Calculated properties

Q: What does HSE06 with spin–orbit coupling give for Al0.75Ga0.25As/In0.125Al0.875As on GaAs(001)?
A: The electron barrier from the first layer into the second is -0.106 eV, the hole barrier from the first layer into the second is 0.0142 eV, the theoretical first layer's gap is 1.96 eV and the theoretical second layer's gap is 1.87 eV.

Q: What does a dielectric-dependent hybrid with spin–orbit coupling give for a β-AlxIn1−xGaO3 (x = 0.75)/β-(AlxGa1−x)2O3 (x = 0.375) heterostructure, coherently strained to (010)-oriented β-Al0.75In0.25GaO3?
A: The electron barrier from the first layer into the second is 0.246 eV, the theoretical first layer's gap is 5.55 eV and the theoretical second layer's gap is 5.79 eV.

Task: estimate the HSE06 with spin–orbit coupling result for ZnS0.4375Se0.5625/Zn0.4375Cd0.5Mg0.0625S0.9375Se0.0625 on GaAs(001).
Answer: electron barrier from the first layer into the second -0.446 eV, hole barrier from the first layer into the second 0.471 eV, theoretical first layer's gap 2.54 eV and theoretical second layer's gap 2.57 eV

Task: estimate the HSE06 with spin–orbit coupling result for an Al0.6875Ga0.3125As0.875P0.125/GaAs heterostructure, coherently strained to (001)-oriented GaAs.
Answer: electron barrier from the first layer into the second -0.197 eV, hole barrier from the first layer into the second -0.447 eV, theoretical first layer's gap 1.95 eV and theoretical second layer's gap 1.30 eV

Task: estimate the HSE06 with spin–orbit coupling result for an InxGa1−xAs (x = 0.3125)/Al0.5Ga0.5As0.75Sb0.25 heterostructure, coherently strained to (001)-oriented GaAs.
Answer: electron barrier from the first layer into the second 0.590 eV, hole barrier from the first layer into the second -0.0238 eV, theoretical first layer's gap 0.878 eV and theoretical second layer's gap 1.44 eV

Task: estimate the HSE06 with spin–orbit coupling result for In0.125Al0.3125Ga0.5625As/In0.125Al0.0625Ga0.8125As0.75P0.25 on GaAs(001).
Answer: electron barrier from the first layer into the second -0.0968 eV, hole barrier from the first layer into the second -0.00235 eV, theoretical first layer's gap 1.57 eV and theoretical second layer's gap 1.47 eV

Task: estimate the HSE06 with spin–orbit coupling result for an AlxGa1−xAs (x = 0.625)/InxAl1−xP (x = 0.625) heterostructure, coherently strained to (001)-oriented GaAs.
Answer: electron barrier from the first layer into the second -0.0644 eV, hole barrier from the first layer into the second 0.295 eV, theoretical first layer's gap 1.95 eV and theoretical second layer's gap 2.19 eV

Q: What does HSE06 with spin–orbit coupling give for Si0.46875Ge0.53125/Si0.28125Ge0.71875 on Ge(001)?
A: The electron barrier from the first layer into the second is 0.194 eV, the hole barrier from the first layer into the second is -0.101 eV, the theoretical first layer's gap is 0.681 eV and the theoretical second layer's gap is 0.774 eV.

Task: estimate the a dielectric-dependent hybrid with spin–orbit coupling result for Ba0.5Sr0.5Zr0.5Sn0.5O3/LaScO3 on Ba0.5Sr0.5Zr0.5Sn0.5O3(001) (remark: this method failed a lab check: barrier for electrons).
Answer: electron barrier from the first layer into the second 0.0675 eV

Task: estimate the HSE06 with spin–orbit coupling result for GaAs/In0.125Ga0.875As0.8125Sb0.1875 on GaAs(001).
Answer: electron barrier from the first layer into the second -0.0886 eV, hole barrier from the first layer into the second -0.337 eV, theoretical first layer's gap 1.30 eV and theoretical second layer's gap 0.878 eV

Q: What does HSE06 with spin–orbit coupling give for an InSb/AlSb heterostructure, coherently strained to (001)-oriented In0.5Al0.5Sb?
A: The electron barrier from the first layer into the second is 0.616 eV, the hole barrier from the first layer into the second is 0.452 eV, the theoretical first layer's gap is 0.115 eV and the theoretical second layer's gap is 1.18 eV.

Task: estimate the HSE06 with spin–orbit coupling result for a GaN/InxGa1−xN (x = 0.1875) heterostructure, coherently strained to (0001)-oriented ZnO.
Answer: electron barrier from the first layer into the second -0.457 eV and theoretical first layer's gap 3.04 eV

Task: estimate the HSE06 with spin–orbit coupling result for a MgS/MgSe heterostructure, coherently strained to (001)-oriented Zn0.6875Cd0.3125Se.
Answer: electron barrier from the first layer into the second -0.130 eV, hole barrier from the first layer into the second -0.687 eV, theoretical first layer's gap 4.36 eV and theoretical second layer's gap 3.54 eV

Q: What does HSE06 with spin–orbit coupling give for an Al0.875Ga0.125As0.9375Sb0.0625/GaAs1−xSbx (x = 0.125) heterostructure, coherently strained to (001)-oriented InP?
A: The electron barrier from the first layer into the second is -0.458 eV, the hole barrier from the first layer into the second is -0.521 eV, the theoretical first layer's gap is 1.55 eV and the theoretical second layer's gap is 0.569 eV.

Task: estimate the HSE06 with spin–orbit coupling result for a GaSb/InxAl1−xAs (x = 0.75) heterostructure, coherently strained to (001)-oriented GaSb.
Answer: electron barrier from the first layer into the second -0.573 eV, hole barrier from the first layer into the second 0.615 eV, theoretical first layer's gap 0.589 eV and theoretical second layer's gap 0.631 eV

Q: What does a dielectric-dependent hybrid with spin–orbit coupling give for a SrSnO3/PbZrxSn1−xO3 (x = 0.75) heterostructure, coherently strained to (001)-oriented PrScO3 (remark: this method failed a lab check: barrier for electrons)?
A: The electron barrier from the first layer into the second is 0.0189 eV.